| Crystal | Symmetry | Theory | Superconducting temperature at other mu star (0.10) [K] | Superconducting temperature at other mu star (0.16) [K] |
|---|---|---|---|---|
| TiP-type HfAs | - | PBEsol+SOC | 0.00 | 0.00 |
| Sc3Ni6Al2 | #229 | r2SCAN | 0.00 | 0.00 |
| gamma-Ni2Zn11 | - | r2SCAN | 0.00 | 0.00 |
| CaPtSi3 | I4mm | r2SCAN | 2.8 | 0.87 |